DFT results

r²SCAN gives an O atom (bonded to 1 In, 2 Ga and 1 Zn; 3.40 Å from the defect) at an O vacancy (charge +2; the missing O was bonded to 2 In, 1 Ga and 1 Zn; nearest metals Ga at 2.2 Å, In at 2.3 Å, In at 2.6 Å, Zn at 3.7 Å and Zn at 3.7 Å) in low-density amorphous InGaZnO4 (5.53 g/cm³) (remark: not checked against measurements; a learned potential made the glass; includes a lasting rearrangement of the glass; without the cell's charged background, about 0.2 eV higher per unit of positive charge; with the core hole its sign may differ) an initial-state O 1s core-level shift (CLS) from the mean O binding energy in the defect-free film of 0.44 eV and an initial-state ΔBE(O 1s) vs. the same atom without the defect of 0.26 eV.